Calculated properties

[HSE03] ordered Zr0.8Ti0.2N (110) surface (I4/m), 10.0 Å film (remark: doubtful: it includes the strain energy of another functional's geometry): specific surface energy = 2.29 J m-2
[r2SCAN] B6Nb2Y, (10-10)-cut slab, about 14 Å thick ({11-20} on the underlying hexagonal axes): electronic density of states near the Fermi level (within about 0.2 eV) = 0.208 states/eV per atom
[HSE06] In2Ir2Sr (100) surface (I4/mmm), 9.0 Å film (remark: doubtful): electronic density of states near the Fermi level (within about 0.2 eV) = 0.335 states/eV per atom
[MS-B86bl] Al3Ba5Ga2Sn (P-6m2), gallium-site cadmium (Cd_Ga), 12.5% Cd (remark: doubtful): electronic density of states near the Fermi level (within about 0.4 eV) = 0.373 states/eV per atom